{"formula": "InAl3As4", "sg": "P-43m", "case": "Au on Al's site, an ordered alloy, with the pure elements as reservoirs", "xc": "HSE06", "remark": "a lower state may be missing; not checked against measurements", "formation energy at the VBM for charge state +1 [eV]": 2.64, "formation energy at the VBM for charge state 0 [eV]": 2.92}